Crystal & System & Theory & Remark & Homogeneous-switching coercive field from the path's steepest slope, forward [MV/cm] & Ideal coercive field from the steepest point of the switching energy profile, backward [MV/cm] \\
\hline
polar orthorhombic Hf0.5Zr0.5O2 (space group Pca2_1) with 6.25% of the cations replaced by La and 3.12% of the anions replaced by Cl & stress-free, one quasi-random Hf15Zr15La2O62Cl2 cell, uniform polarization reversal with oxygen crossing the cation planes, through Pbcm & r2SCAN meta-GGA & the same calculation in r2SCAN+rVV10 missed its lab check; real films switch at far lower fields & 13.8 & 12.6 \\
polar orthorhombic (Pca21) Hf0.25Zr0.75O2 with La on 6.25% of the cation sites and compensating vacancies on 1.56% of the O sites & stress-free, one quasi-random Zr23Hf7La2O63 cell, uniform polarization reversal with oxygen crossing the cation planes, through Pbcm & r2SCAN meta-GGA & the same calculation in r2SCAN+rVV10 missed its lab check; real films switch at far lower fields & 16.3 & 15.5 \\
Be and Sn co-doped wurtzite AlN (25% and 25% of cation sites, respectively) & stress-free, one quasi-random Al24Be12Sn12N48 cell, uniform polarization reversal through the layered hexagonal structure & DFT (PBEsol) & the same calculation in r2SCAN+rVV10 missed its lab check; real films switch at far lower fields & 25.0 & 24.2 \\
Be-doped polar orthorhombic HfO2 (Pca2₁) with Be on 3.12% of cation sites and charge-compensating vacancies on 1.56% of O sites & (111) film at 0% biaxial strain, one quasi-random Hf31BeO63 cell, uniform polarization reversal through the tetragonal structure & DFT-LDA & the same calculation in r2SCAN+rVV10 missed its lab check; the tetragonal structure is distorted; real films switch at far lower fields & 14.8 & 12.8 \\